Calculated properties

Crystal; Symmetry; System; experiment; Theory; Total (electronic + ionic) dielectric constant
fluorite CdF2; Fm-3m, No. 225; (111)-plane biaxial strain: +1.6%; unstrained CdF2 (Fm-3m): static permittivity 8.33 (300 K, at 0.1-10 MHz); PBE; 10